DFT results

a single Rh adatom on one layer of pseudomorphic Rh on Ir(111); transition-state theory on r2SCAN+rVV10 (remark: not checked against measurements; the program warned about an electronic state; functionals disagree on its spin; the added element's arrangement is assumed); per-path rate constant for hopping in the lowest-barrier direction at 25 °C: 3.8e+09 s⁻¹; per-path rate constant for hopping in the lowest-barrier direction at 100 °C: 1.3e+10 s⁻¹; per-path rate constant for hopping in the lowest-barrier direction at 250 °C: 5.8e+10 s⁻¹
β-Ga2O3:Al (C2/m, [Al] = 9.5×10²⁰ cm⁻³, on 2.5% of Ga sites), neutral impurity under periodic boundary conditions, site surrounded by 6 O, site-symmetry group m (C_s), cell held at the undoped r2SCAN lattice, without spin-orbit coupling; HSE06 on r2SCAN geometries (remark: not checked against measurements; another form is close in energy, and other methods may prefer it); CB velocity ratio (doped/undoped, corrected for zone folding, at the E_F expected for 1 e⁻ per dopant): 0.99; conduction-band spectral weight after unfolding, at the energy one electron per impurity atom would reach: 100 %; Al-projected weight of the conduction band at the E_F expected for one electron per dopant: 0.4 %; wavefunction weight of the undoped conduction band on the replaced atom, at the nominal Fermi level for one electron per impurity atom: 1.3 %